{"compound": "orthorhombic KSSeTl", "space_group": "Ima2", "system": "+1.5% [010] uniaxial strain", "method": "DFT (PBEsol)", "remark": "doubtful", "mean electronic relative permittivity": 6.891, "long-wavelength refractive index (mean over directions)": 2.625}
{"compound": "tetragonal At2Cs2I2Pb", "space_group": "I4/mmm", "system": "pressure: 1.5 GPa", "method": "AK13", "mean electronic relative permittivity": 3.918, "long-wavelength refractive index (mean over directions)": 1.979}
{"compound": "monoclinic Cl4I2Tl2Zr", "space_group": "C2/m", "method": "DFT (r2SCAN)", "mean electronic relative permittivity": 4.165, "long-wavelength refractive index (mean over directions)": 2.041}
{"compound": "hexagonal AsCaGaO", "space_group": "P6_3mc", "method": "DFT-LDA", "mean electronic relative permittivity": 8.665, "long-wavelength refractive index (mean over directions)": 2.944, "birefringence (extraordinary less ordinary index)": -0.844}
{"compound": "Ba2ZrPbO6", "space_group": "I4/m", "method": "DFT (PBEsol)", "mean electronic relative permittivity": 5.307, "long-wavelength refractive index (mean over directions)": 2.304, "birefringence (extraordinary less ordinary index)": 0.025, "lowest optical phonon at the zone centre (negative if imaginary) [cm⁻¹]": 15.79}
{"compound": "trigonal ORb6Te2", "space_group": "P-3m1", "system": "at the lattice parameters of Cs6OTe2", "method": "PBEsol+D4", "mean electronic relative permittivity": 4.170, "long-wavelength refractive index (mean over directions)": 2.042}
{"compound": "Sr2Ca4TeSe5", "space_group": "C2", "method": "DFT (PBEsol)", "mean electronic relative permittivity": 5.890, "long-wavelength refractive index (mean over directions)": 2.427}
{"compound": "tetragonal BrCl4IRb2Se", "space_group": "I4mm", "system": "[100], [001] shear strain component = +2.25%", "method": "DFT (PBEsol)", "mean electronic relative permittivity": 4.303, "long-wavelength refractive index (mean over directions)": 2.074}